DFT results

At the DFT-PBEsol level, Zr8Cu2FeNi [P422] shows a volume per atom of 18.0 Å³ per atom.

At the DFT-r2SCAN level, HfZrMn3Ge4 [Fmm2] shows a net magnetic moment μ of 0.63 Bohr magnetons per atom.

According to GW (G0W0@PBEsol), K3H2F [No. 164] has a calculated band-gap energy of 5.98 eV.

According to DFT-HSE06, a neutral P-on-In antisite (site 2 of 4) in In4AlPSb4 [R3m] (30-atom cell) (remark: doubtful: the average over energy may be far from the value at the Fermi level itself, and can even change the other way) has a density of electronic states g(E) within roughly 0.4 eV on either side of the Fermi level of 0.045 states/eV per atom.

According to DFT-r2SCAN, the (110) surface of TaAu4 [I4/mmm] (8.2 Å film) has an electron work function of 4.76 eV.

According to DFT-HSE06, titanium copper antimonide (TiCuSb) [No. 139] has a calculated band-gap energy of 0.00 eV.

According to r²SCAN+D3(BJ)+SOC, the Mo_{W} defect (site 2 of 3) in tantalum tungsten nitride (TaW3N4) [No. 25] (1 out of 12) has a density of electronic states g(E) within roughly 0.4 eV on either side of the Fermi level of 0.442 states/eV per atom.

At the DFT-PBEsol level, intermetallic LaIrSn3 [No. 107] shows a formation energy per atom of -0.60 eV per atom.

According to DFT-PBEsol, a neutral Zn vacancy (site 1 of 2) in MgZnO2 [C222] (24-atom cell) has a total magnetization of the cell of 2 μB and a largest on-site spin moment of 0.402 μB.

At the r²SCAN+SOC level, the Pt_{Ru} defect in intermetallic TaRuRh2 [No. 123] (1 out of 8) shows a density of electronic states g(E) within roughly 0.4 eV on either side of the Fermi level of 0.683 states/eV per atom.

According to r²SCAN+rVV10, the (101) surface of CoNbGe2 [P4/nmm] (13.5 Å film) has a density of electronic states g(E) within roughly 0.2 eV on either side of the Fermi level of 0.541 states/eV per atom.

According to DFT-r2SCAN, a (10-10)-oriented surface of intermetallic Mg2Ga [No. 189] (9.4 Å thick film) has a surface energy of 0.66 J/m^2.